Calculations on Al3NiTa2 in #194 with HSE06 hybrid DFT yield a bulk modulus of 181 GPa.
Calculations on AlB2P2As in Imm2 with MACE-MPA-0 (machine-learned potential) yield a bulk modulus of 96 GPa.
Calculations on ZrV2N3 in R32 with DFT (PBEsol) yield a bulk modulus of 307 GPa.
With PET-OMat-S (machine-learned potential), we obtain for Ga3B4Sb7 in #160 a bulk modulus of 65 GPa.
Calculations on In2Ni2Sb in #164 with MACE-MPA-0 (machine-learned potential) yield a bulk modulus of 85 GPa.
With DFT (PBEsol), we obtain for InAg8Au2Sb in #12 a bulk modulus of 114 GPa.
Calculations on Sc2N in #186 with DFT-LDA yield a bulk modulus of 111 GPa.
With DFT (PBEsol), we obtain for Cd3MgSeTe3 in #38 a bulk modulus of 42 GPa.